{"compound": "SiH(NMe2)3 adsorbed on GaN(0001), with NH2 on three in four of the top Ga atoms and NH3 on the rest", "system": "adsorbed without dissociation, 0.95/nm²", "method": "r2SCAN+rVV10", "remark": "the slab has an unscreened polarization field", "smallest interatomic distance between non-bonded adsorbate H and surface H atoms [Å]": 2.06}
{"compound": "HNEt2 adsorbed on Si(111), with one H on each top Si atom", "system": "adsorbed without dissociation, 0.87/nm²", "method": "r2SCAN+rVV10", "smallest interatomic distance between non-bonded adsorbate H and surface H atoms [Å]": 2.16}